First-principles data

Within r2SCAN, cubic GdSi₃ (Pm3̄m) is found to have a D_calc of 5.63 g/cm3, an energy relative to competing phases of 345 meV/atom, a cohesion energy of 4.62 eV/atom and a DOS at E_F of 0.50 per eV per atom. Within r²SCAN+U, monoclinic CrICl (C2/c) is found to have a D_calc of 4.00 g/cm3 and an energy relative to competing phases of 10 meV/atom. Within r2SCAN, tetragonal BeFeB (P4/nmm) is found to have a D_calc of 5.44 g/cm3, an energy relative to competing phases of 90 meV/atom, a cohesion energy of 5.05 eV/atom and a DOS at E_F of 0.39 per eV per atom. tetragonal AuTlF₄ (P4/m) was studied in r2SCAN, where its D_calc equals 6.68 g/cm3, its energy relative to competing phases equals 85 meV/atom and its cohesion energy equals 3.02 eV/atom. Within PBE, BeAlThN3 (Cmcm) is found to have a D_calc of 8.09 g/cm3, an energy relative to competing phases of 156 meV/atom and a cohesion energy of 6.09 eV/atom. Within r2SCAN, Ca2MnAlO5 (Ima2) is found to have a D_calc of 3.75 g/cm3, an energy relative to competing phases of -2 meV/atom, a cohesion energy of 5.78 eV/atom and a DOS at E_F of 0.07 per eV per atom. tetragonal ScPd₂O₄ (I4₁/a) was studied in r2SCAN, where its D_calc equals 7.03 g/cm3, its energy relative to competing phases equals 10 meV/atom, its cohesion energy equals 5.08 eV/atom and its DOS at E_F equals 0.15 per eV per atom. Within r2SCAN, tetragonal Sr₃GeO₅ (I4cm) is found to have a D_calc of 5.18 g/cm3, an energy relative to competing phases of 24 meV/atom and a cohesion energy of 5.38 eV/atom. RbGd2F7 (Fd-3m) was studied in PBE, where its D_calc equals 4.93 g/cm3, its energy relative to competing phases equals 35 meV/atom and its cohesion energy equals 5.41 eV/atom. rhombohedral HgGeF₆ (R3̄) was studied in r²SCAN+rVV10, where its D_calc equals 6.25 g/cm3 and its cohesion energy equals 3.58 eV/atom. Within r²SCAN+rVV10, tetragonal Sn₂Ag₄BaSb₂ (I4/mmm) is found to have a D_calc of 7.87 g/cm3, an energy relative to competing phases of 90 meV/atom, a cohesion energy of 3.28 eV/atom and a DOS at E_F of 0.41 per eV per atom. tetragonal MnIr₂Ge (I4/mmm) was studied in r2SCAN, where its D_calc equals 15.22 g/cm3, its energy relative to competing phases equals 74 meV/atom, its cohesion energy equals 5.67 eV/atom and its DOS at E_F equals 0.29 per eV per atom.